DFT results

| Crystal | Space group | Case | Method | Remark | Result |
|---|---|---|---|---|---|
| ZrCaP(100) | #129 | 6.2 Å thick layer | MGGAC | - | N(E) within ~0.2 eV of EF 0.790 states/eV per atom |
| BiSc3Te2(110) | #139 | 8.8 Å thick layer | GGA-PBEsol | - | N(E) within ~0.2 eV of EF 0.512 states/eV per atom |
| NiRhSi4(11-20) | #166 | 5.8 Å thick layer | r2SCAN+rVV10 | - | N(E) within ~0.2 eV of EF 0.489 states/eV per atom |
| Co2Fe2Ge | #166 | - | r²SCAN | - | N(E) within ~0.2 eV of EF 0.473 states/eV per atom; degree of spin polarisation around EF -27.85 %; largest local spin magnetic moment μ_spin 2.877 Bohr magnetons |
| Au2In3 | P63/mmc | - | WC | - | N(E) within ~0.2 eV of EF 0.365 states/eV per atom |
| AlZr2Si2 | - | thin film exposing the (100) face, thickness t ≈ 8 Å (ordered-cell indices), In substitution at the outermost Al sites | GGA-PBEsol | - | N(E) within ~0.2 eV of EF 0.617 states/eV per atom |
| Ni2Se3(10-11) | #167 | 10.0 Å thick layer | AM05 | - | N(E) within ~0.2 eV of EF 0.618 states/eV per atom |
| RuLaGe | #129 | - | r²SCAN | - | N(E) within ~0.2 eV of EF 0.760 states/eV per atom |
| WTa3C3 | #160 | - | r²SCAN | - | N(E) within ~0.2 eV of EF 0.448 states/eV per atom |
| ZnPt2SrGe(100) | #119 | 10.8 Å thick layer | HSE | - | N(E) within ~0.2 eV of EF 0.365 states/eV per atom |
| In2ZnMg6(10-10) | #189 | 14.0 Å thick layer | mBEEF | - | N(E) within ~0.2 eV of EF 0.445 states/eV per atom |
| Au4TiMg(110) | #123 | 9.6 Å thick layer | GGA-PBEsol | - | N(E) within ~0.2 eV of EF 0.786 states/eV per atom |
| AlAg2Y | #225 | - | MS0 | - | N(E) within ~0.2 eV of EF 0.360 states/eV per atom; ⟨vF⟩ 7.080 10⁵ m/s |
| NiFeHf6(100) | #139 | 4.5 Å thick layer | r²SCAN | - | N(E) within ~0.2 eV of EF 1.081 states/eV per atom |
| InZnLa2(110) | #123 | 5.3 Å thick layer | GGA-PBEsol | doubtful: the cells may differ in a second way, such as a distortion that only some of them made, so their differences needn't come from the stated change | N(E) within ~0.2 eV of EF 1.261 states/eV per atom |
| Pt2SnTaSe8 | #6 | 2D form, 1-layer | r²SCAN | - | N(E) within ~0.2 eV of EF 0.292 states/eV per atom |
| AlY6Te2 | #189 | - | r²SCAN | - | N(E) within ~0.2 eV of EF 1.389 states/eV per atom |
| Pt2Ta | #139 | - | HSE03+SOC | - | N(E) within ~0.2 eV of EF 0.342 states/eV per atom; ⟨vF⟩ 5.682 10⁵ m/s |
| W2V(001) | #139 | 4.6 Å thick layer | GGA-PBEsol | - | N(E) within ~0.2 eV of EF 1.484 states/eV per atom |
| Pt5Al | C2/m | (100) surface, 11.5 Å film | r2SCAN+SOC | - | N(E) within ~0.2 eV of EF 0.761 states/eV per atom |
| In2Ba3As4 | #12 | - | GGA-PBEsol | - | N(E) within ~0.2 eV of EF 0.066 states/eV per atom; Voigt–Reuss–Hill shear modulus 16.66 GPa; Hill-averaged Young's modulus 42.75 GPa; Poisson's ratio νH in the Hill approximation 0.283; longitudinal wave velocity of the polycrystalline aggregate 3.099 km/s; aggregate shear-wave velocity VS 1.706 km/s |
| Sc2MgSe(11-20) | #166 | 5.4 Å thick layer | HSE | - | N(E) within ~0.2 eV of EF 0.780 states/eV per atom |
| Zr2Y3CaN6(100) | #12 | 21.3 Å thick layer | HSE | - | N(E) within ~0.2 eV of EF 0.119 states/eV per atom |
| Al3AgNi(11-20) | #160 | 8.5 Å thick layer | DFT-LDA | - | N(E) within ~0.2 eV of EF 0.501 states/eV per atom |